{"formula": "rock salt SiC", "sg": "Fm-3m", "xc": "GFN1-xTB (tight binding)", "relative total energy (P63mc phase taken as zero) [meV/atom]": 821.0}